Simulation summary

When PbSi5Ge6 (space group C2) is calculated with GFN1-xTB (tight binding), the harmonic average of the effective mass of holes over crystal directions is 0.172 m_0, the arithmetic mean of the Voigt and Reuss shear moduli is 34.04 GPa, the E_Hill is 87.88 GPa, the Poisson's ratio (Hill) is 0.291 and the polycrystalline longitudinal sound velocity is 5.096 km s⁻¹. We ran GGA-PBEsol on Mn2HfTiO6 (space group R3) and found that its effective mass of electrons is 2.12 m_0. When Cu2InGaO4 (space group P-3m1) is calculated with GGA-PBEsol, the formation energy per atom is -1.24 eV per atom. We ran r²SCAN on PtSiCSn (space group P3m1) and found that its electronic density of states near the Fermi level (within about 0.2 eV) is 0.396 states/eV per atom.